(001) AgZn4 surface (space group Immm), 20.4 Å film | DFT-LDA (remark: doubtful: it includes the strain energy of another functional's geometry) | surface energy: 1.49 J/m²
Y3Ir2AgIn3 (space group P-62m), (10-10) surface, 19.7 Å film | r2SCAN meta-GGA | surface energy: 1.32 J/m²
(110) In2PSb surface (space group Amm2), 6.4 Å film | DFT (PBEsol) | surface energy: 0.41 J/m²
(10-10) hexagonal YH3O3 surface, 10.8 Å film | HSE06 hybrid DFT | surface energy: 0.23 J/m²
MgZrPdAg (space group F-43m), (110) surface, 4.6 Å film | PET-MAD-S 1.6 (machine-learned potential) | surface energy: 1.29 J/m²
IrNi3B2 (space group C2/m), (001) surface, 12.0 Å film | HSE06 hybrid DFT (remark: doubtful: it includes the strain energy of another functional's geometry) | surface energy: 2.03 J/m²
(010) SrRhBi surface (space group P21/m), 9.0 Å film | PET-MAD-S 1.6 (machine-learned potential) | surface energy: 0.85 J/m²
CaMgSb (space group I4/mmm), (100) surface, 6.6 Å film | PET-OMat-S (machine-learned potential) | surface energy: 0.74 J/m²
(110) Hf2TaNi surface (space group P4/mmm), 11.0 Å film | DFT (PBEsol) | surface energy: 2.07 J/m²
AuAg (space group Pmma), (001) surface, 20.0 Å film | DFT-LDA (remark: doubtful: it includes the strain energy of another functional's geometry) | surface energy: 1.20 J/m²
(001) Ti2NbAl9 surface (space group Immm), 17.2 Å film | HSE06 hybrid DFT (remark: doubtful: it includes the strain energy of another functional's geometry) | surface energy: 2.00 J/m²
(100) Cd3SSeTe surface (space group Imm2), 4.4 Å film | DFT (PBEsol) | surface energy: 0.28 J/m²
(311) L12 Ni3Ge surface, 5.3 Å film | HSE06 hybrid DFT (remark: doubtful: it includes the strain energy of another functional's geometry) | surface energy: 2.11 J/m²
(001) LaCo4B4 surface (space group P42/n), 3.8 Å film | DFT (PBEsol) | surface energy: 2.78 J/m²
(001) NbSn surface (space group Cmcm), 11.1 Å film | r2SCAN meta-GGA | surface energy: 1.96 J/m²
RhSn2 (space group Fm-3m), (311) surface, 11.4 Å film | DFT (PBEsol) | surface energy: 1.18 J/m²
NbWPd2Si2 (space group P21/m), (010) surface, 3.7 Å film | r2SCAN meta-GGA | surface energy: 2.10 J/m²
(100) ScNi2Al2 surface (space group P4/nmm), 5.7 Å film | HSE06 hybrid DFT (remark: doubtful: it includes the strain energy of another functional's geometry) | surface energy: 1.75 J/m²
(010) ScZr5N6 surface (space group C2/m), 4.8 Å film | DFT (PBEsol) | surface energy: 3.19 J/m²
(0001) D019 WIr3 surface, 6.6 Å film | PET-OMAD-S (machine-learned potential) | surface energy: 2.84 J/m²
RhNiSi4 (space group R-3m), (11-20) surface, 3.9 Å film | r2SCAN+rVV10 | surface energy: 1.57 J/m²
NbMoSi (space group Pnma), (001) surface, 4.0 Å film | r2SCAN meta-GGA | surface energy: 2.59 J/m²
(10-10) Au2Cu surface (space group P-62m), 6.5 Å film | PET-OMat-S (machine-learned potential) | surface energy: 0.96 J/m²
(110) Ti8Ta surface (space group I4/mmm), 12.2 Å film | r2SCAN+D3(BJ) | surface energy: 2.18 J/m²